r²SCAN+U run on Li3Ag3CuF8 (C2/m) finished: field gradient Vzz (Cu) = 27.5 ×10²¹ V/m², field gradient's asymmetry (Cu) = 0.10, quadrupole coupling size (Cu) = 146 MHz, highest NQR line (Cu) = 73.2 MHz
r²SCAN+U run on FeGaRuO₆ (P3̄1c, no. 163) finished: site moments (Fe) = 3.99 μB, site moments (Ru) = -1.08 μB, site moments (O) = 0.04 μB
r²SCAN run on La8Zn (I4/mmm) finished: reflectance (450 nm) = 75 %, reflectance (550 nm) = 76 %, reflectance (633 nm) = 75 %, reflectance (650 nm) = 75 %
r²SCAN+rVV10 run on C₇H₈N₂O₄S (P1̄, no. 2) finished: shear modulus = 6.1 GPa, Young's modulus = 16.1 GPa, Poisson ratio = 0.32, density = 1.72 g/cm³, hydrostatic bulk modulus = 13.7 GPa, universal anisotropy index = 4.4